{"compound": "wurtzite SiGe", "system": "under uniaxial strain of -1.2% in the [0001] direction", "method": "MACE-MPA-0 (machine-learned potential)", "minimum optical phonon frequency ω_min at the Γ point (imaginary modes negative) [1/cm]": 91.69}
{"compound": "InAlGaScO6", "space_group": "No. 146", "system": "under uniaxial strain of -0.75% in the [0001] direction", "method": "LDA", "minimum optical phonon frequency ω_min at the Γ point (imaginary modes negative) [1/cm]": 153.6}
{"compound": "Al3Cu2Pt", "space_group": "No. 42", "method": "EAM (force field)", "minimum optical phonon frequency ω_min at the Γ point (imaginary modes negative) [1/cm]": 63.75}
{"compound": "MoHfN2", "space_group": "No. 187", "system": "at p = 12 GPa", "method": "MACE-MPA-0 (machine-learned potential)", "minimum optical phonon frequency ω_min at the Γ point (imaginary modes negative) [1/cm]": 150.9}